[r²SCAN] non-crystalline In-Ga oxide of metal composition In:Ga = 2:1, O atom (bonded to 2 In and 1 Ga; 2.90 Å from the defect) at interstitial H (charge -1; as a hydroxyl; nearest metals In at 2.1 Å, In at 2.4 Å, In at 2.4 Å, In at 2.7 Å and In at 2.8 Å) (remark: such values missed their lab check; a learned potential made the glass; the structure isn't a minimum in HSE06; it may ionize in a larger cell; metals trap two of the electrons, and in HSE06 such forms are almost never as stable as charge +1): C_Q (e²qQ/h) of ¹⁷O = 3.98 MHz, electric-field-gradient (EFG) asymmetry η = 0.38
[HSE06 on r2SCAN geometries] amorphous In-Zn oxide (In:Zn = 1:3), O atom (bonded to 1 In and 3 Zn; 3.91 Å from the defect) at an O vacancy holding two H (charge +2; as one H on metal and a hydroxyl; the missing O was bonded to 4 Zn; nearest metals Zn at 1.9 Å, Zn at 1.9 Å, Zn at 2.1 Å, Zn at 3.2 Å and Zn at 3.4 Å) (remark: such values missed their lab check; a learned potential made the glass): C_Q (e²qQ/h) of ¹⁷O = 2.86 MHz
[LAK on r2SCAN geometries] amorphous indium gallium zinc oxide with an atomic ratio of In:Ga:Zn = 1:2:1, O atom (bonded to 3 In; 3.12 Å from the defect) at an O vacancy holding two H (charge 0; as two H on metals; the missing O was bonded to 2 In, 1 Ga and 1 Zn; nearest metals Zn at 2.1 Å, In at 2.2 Å, Ga at 2.3 Å, In at 2.4 Å and In at 3.3 Å) (remark: such values missed their lab check; a learned potential made the glass): C_Q (e²qQ/h) of ¹⁷O = 4.39 MHz
[HSE06 on r2SCAN geometries] amorphous indium gallium zinc oxide with an atomic ratio of In:Ga:Zn = 2:3:1, O atom (bonded to 1 In and 2 Ga; 2.86 Å from the defect) at interstitial H (charge -1; as H on metal; nearest metals Ga at 1.9 Å, In at 1.9 Å, Ga at 3.0 Å, Ga at 3.2 Å and Ga at 3.3 Å) (remark: such values missed their lab check; a learned potential made the glass; usually not the lowest form at this charge): C_Q (e²qQ/h) of ¹⁷O = 5.19 MHz
[r²SCAN] amorphous Ga-Zn oxide (Ga:Zn = 1:1), O atom (bonded to 4 Zn; 3.06 Å from the defect) at interstitial H (charge +1; as a hydroxyl; nearest metals Zn at 2.2 Å, Ga at 2.3 Å, Zn at 2.4 Å, Zn at 2.6 Å and Ga at 2.6 Å) (remark: such values missed their lab check; a learned potential made the glass): C_Q (e²qQ/h) of ¹⁷O = 1.81 MHz, electric-field-gradient (EFG) asymmetry η = 0.48
[LAK on r2SCAN geometries] amorphous indium gallium zinc oxide with an atomic ratio of In:Ga:Zn = 3:2:1, O atom (bonded to 2 In and 1 Ga; 2.57 Å from the defect) at interstitial H (charge -1; as H on metal; nearest metals Zn at 1.7 Å, In at 2.0 Å, Ga at 3.0 Å, In at 3.3 Å and Zn at 3.4 Å) (remark: such values missed their lab check; a learned potential made the glass; usually not the lowest form at this charge; includes a lasting rearrangement of the glass): C_Q (e²qQ/h) of ¹⁷O = 5.11 MHz
[r²SCAN] non-crystalline Ga-Zn oxide of metal composition Ga:Zn = 1:2, O atom (bonded to 2 Ga and 2 Zn; 3.82 Å from the defect) at an O vacancy holding one H (charge -1; as H on metal; the missing O was bonded to 4 Zn; nearest metals Zn at 1.7 Å, Zn at 2.0 Å, Zn at 2.3 Å, Zn at 2.7 Å and Zn at 3.3 Å) (remark: such values missed their lab check; a learned potential made the glass; it may ionize in a larger cell; metals trap two of the electrons, and in HSE06 such forms are almost never as stable as charge +1; includes a lasting rearrangement of the glass): C_Q (e²qQ/h) of ¹⁷O = 3.02 MHz, electric-field-gradient (EFG) asymmetry η = 0.79
[LAK on r2SCAN geometries] non-crystalline Ga2O3, O atom (bonded to 3 Ga; 3.19 Å from the defect) at interstitial H (charge +1; as a hydroxyl; nearest metals Ga at 2.4 Å, Ga at 2.5 Å, Ga at 2.7 Å, Ga at 3.0 Å and Ga at 3.5 Å) (remark: such values missed their lab check; a learned potential made the glass; includes a lasting rearrangement of the glass): C_Q (e²qQ/h) of ¹⁷O = 5.46 MHz
[HSE06 on r2SCAN geometries] amorphous In-Zn oxide (In:Zn = 5:1), O atom (bonded to 4 In at 2.20 to 2.25 Å), defect-free, quenched sample 3 (remark: such values missed their lab check; a learned potential made the glass): C_Q (e²qQ/h) of ¹⁷O = -2.59 MHz
[HSE06 on r2SCAN geometries] amorphous In-Ga-Zn oxide (In:Ga:Zn = 1:4:1), O atom (bonded to 3 Ga; 3.69 Å from the defect) at an O vacancy holding two H (charge +2; as one H on metal and a hydroxyl; the missing O was bonded to 3 Ga and 1 Zn; nearest metals Ga at 1.8 Å, Ga at 2.0 Å, Ga at 2.4 Å, Zn at 2.7 Å and Ga at 3.5 Å) (remark: such values missed their lab check; a learned potential made the glass): C_Q (e²qQ/h) of ¹⁷O = 5.53 MHz
[r²SCAN] amorphous In-Zn oxide (In:Zn = 2:1), O atom (bonded to 2 In and 2 Zn; 2.81 Å from the defect) at an O vacancy holding one H (charge -1; as H on metal; the missing O was bonded to 2 In and 2 Zn; nearest metals Zn at 2.1 Å, Zn at 2.2 Å, In at 2.5 Å, In at 2.5 Å and In at 3.2 Å) (remark: such values missed their lab check; a learned potential made the glass; the structure isn't a minimum in HSE06; it may ionize in a larger cell; metals trap two of the electrons, and in HSE06 such forms are almost never as stable as charge +1; includes a lasting rearrangement of the glass): C_Q (e²qQ/h) of ¹⁷O = 1.43 MHz, electric-field-gradient (EFG) asymmetry η = 0.18
[HSE06 on r2SCAN geometries] non-crystalline In-Zn oxide of metal composition In:Zn = 1:2, O atom (bonded to 4 Zn; 2.83 Å from the defect) at an O vacancy holding one H (charge -1; as H on metal; the missing O was bonded to 4 Zn; nearest metals Zn at 1.7 Å, Zn at 1.7 Å, Zn at 1.9 Å, Zn at 2.3 Å and Zn at 3.2 Å) (remark: such values missed their lab check; a learned potential made the glass; it may ionize in a larger cell; metals trap two of the electrons, and in HSE06 such forms are almost never as stable as charge +1): C_Q (e²qQ/h) of ¹⁷O = 4.84 MHz
[LAK on r2SCAN geometries] amorphous In-Ga-Zn oxide (In:Ga:Zn = 3:1:1), O atom (neighbours Zn at 1.95 Å (which has 4 O), In at 2.11 Å (5 O), In at 2.15 Å (5 O); 2.57 Å from the defect) at interstitial H (charge -1; as H on metal; nearest metals In at 1.8 Å, In at 2.3 Å, In at 2.7 Å, In at 3.0 Å and Ga at 3.2 Å) (remark: such values missed their lab check; a learned potential made the glass; usually not the lowest form at this charge): C_Q (e²qQ/h) of ¹⁷O = 3.83 MHz, electric-field-gradient (EFG) asymmetry η = 0.87
[LAK on r2SCAN geometries] non-crystalline In-Ga oxide of metal composition In:Ga = 1:5, O atom (bonded to 1 In and 2 Ga; 3.12 Å from the defect) at an O vacancy with one H 4.1 Å away (charge +1; as H on metal; the missing O was bonded to 3 Ga; the metals nearest to the vacant site are Ga at 2.2 Å, Ga at 2.6 Å, Ga at 2.9 Å, Ga at 3.1 Å and Ga at 3.1 Å) (remark: such values missed their lab check; a learned potential made the glass): C_Q (e²qQ/h) of ¹⁷O = 5.48 MHz
[r²SCAN] amorphous In-Ga-Zn oxide (In:Ga:Zn = 1:1:2), O atom (bonded to 1 In, 2 Ga and 1 Zn; 3.16 Å from the defect) at interstitial H (charge -1; as a hydroxyl; nearest metals Zn at 2.5 Å, Ga at 2.5 Å, Zn at 2.6 Å, Ga at 2.7 Å and Zn at 2.8 Å) (remark: such values missed their lab check; a learned potential made the glass; metals trap two of the electrons, and in HSE06 such forms are almost never as stable as charge +1; includes a lasting rearrangement of the glass): C_Q (e²qQ/h) of ¹⁷O = -2.71 MHz, electric-field-gradient (EFG) asymmetry η = 0.83
[LAK on r2SCAN geometries] amorphous indium gallium zinc oxide with an atomic ratio of In:Ga:Zn = 2:1:3, O atom (bonded to 1 In, 1 Ga and 2 Zn; 3.49 Å from the defect) at interstitial H (charge -1; as H on metal; nearest metals Zn at 1.6 Å, Zn at 1.7 Å, Zn at 2.8 Å, Zn at 2.8 Å and Ga at 3.0 Å) (remark: such values missed their lab check; a learned potential made the glass; usually not the lowest form at this charge): C_Q (e²qQ/h) of ¹⁷O = 3.22 MHz
[HSE06 on r2SCAN geometries] amorphous In-Ga-Zn oxide (In:Ga:Zn = 1:1:4), O atom (bonded to 1 Ga and 3 Zn; 2.79 Å from the defect) at an O vacancy with one H 4.2 Å away (charge -1; as H on metal; the missing O was bonded to 1 In and 3 Zn; the metals nearest to the vacant site are Ga at 1.5 Å, In at 1.8 Å, Zn at 2.5 Å, Zn at 2.6 Å and Zn at 3.3 Å) (remark: such values missed their lab check; a learned potential made the glass; metals trap two of the electrons, and in HSE06 such forms are almost never as stable as charge +1): C_Q (e²qQ/h) of ¹⁷O = 2.82 MHz
[r²SCAN] non-crystalline Ga-Zn oxide of metal composition Ga:Zn = 2:1, O atom (bonded to 2 Ga and 2 Zn at 1.85 to 2.11 Å), pristine structure from quench run 7 (remark: such values missed their lab check; a learned potential made the glass): C_Q (e²qQ/h) of ¹⁷O = 3.17 MHz, electric-field-gradient (EFG) asymmetry η = 0.78
[r²SCAN] non-crystalline In-Ga oxide of metal composition In:Ga = 1:2, O atom (bonded to 3 Ga; 2.94 Å from the defect) at an O vacancy (charge +2; the missing O was bonded to 3 Ga; nearest metals Ga at 2.2 Å, Ga at 2.6 Å, Ga at 2.6 Å, Ga at 3.1 Å and Ga at 3.2 Å) (remark: such values missed their lab check; a learned potential made the glass; includes a lasting rearrangement of the glass): C_Q (e²qQ/h) of ¹⁷O = 5.31 MHz, electric-field-gradient (EFG) asymmetry η = 0.26
[HSE06 on r2SCAN geometries] non-crystalline In2O3, O atom (of a hydroxyl; neighbours In at 2.14 Å (which has 5 O), In at 2.28 Å (5 O), In at 2.34 Å (6 O); H at 1.027 Å; 1.03 Å from the defect) at interstitial H (charge +1; as a hydroxyl; nearest metals In at 2.6 Å, In at 2.7 Å, In at 2.7 Å, In at 2.9 Å and In at 2.9 Å) (remark: such values missed their lab check; a learned potential made the glass): C_Q (e²qQ/h) of ¹⁷O = -3.29 MHz, electric-field-gradient (EFG) asymmetry η = 0.60
[LAK on r2SCAN geometries] non-crystalline Ga-Zn oxide of metal composition Ga:Zn = 5:1, O atom (bonded to 3 Ga; 3.75 Å from the defect) at an O vacancy holding two H (charge 0; as two H on metals; the missing O was bonded to 3 Ga; nearest metals Ga at 1.7 Å, Ga at 1.9 Å, Ga at 2.0 Å, Ga at 3.2 Å and Zn at 3.2 Å) (remark: such values missed their lab check; a learned potential made the glass; includes a lasting rearrangement of the glass): C_Q (e²qQ/h) of ¹⁷O = 4.64 MHz
[HSE06 on r2SCAN geometries] amorphous indium gallium zinc oxide with an atomic ratio of In:Ga:Zn = 4:1:1, O atom (bonded to 3 In and 1 Ga at 1.88 to 2.47 Å), pristine structure from quench run 5 (remark: such values missed their lab check; a learned potential made the glass): C_Q (e²qQ/h) of ¹⁷O = 2.66 MHz
[r²SCAN] amorphous In-Ga-Zn oxide (In:Ga:Zn = 5:1:6), O atom (bonded to 2 In and 2 Zn; 3.31 Å from the defect) at an O vacancy holding two H (charge +2; as one H on metal and a hydroxyl; the missing O was bonded to 2 In and 1 Ga; nearest metals Ga at 1.8 Å, In at 2.3 Å, In at 2.4 Å, Zn at 3.4 Å and Zn at 3.7 Å) (remark: such values missed their lab check; a learned potential made the glass): C_Q (e²qQ/h) of ¹⁷O = -3.11 MHz, electric-field-gradient (EFG) asymmetry η = 0.73
[LAK on r2SCAN geometries] non-crystalline In-Ga oxide of metal composition In:Ga = 1:1, O atom (bonded to 2 In and 1 Ga; 2.98 Å from the defect) at an O vacancy with one H 3.0 Å away (charge +1; as H on metal; the missing O was bonded to 2 In and 2 Ga; the metals nearest to the vacant site are In at 2.2 Å, Ga at 2.4 Å, Ga at 2.4 Å, In at 2.8 Å and Ga at 3.4 Å) (remark: such values missed their lab check; a learned potential made the glass): C_Q (e²qQ/h) of ¹⁷O = -4.41 MHz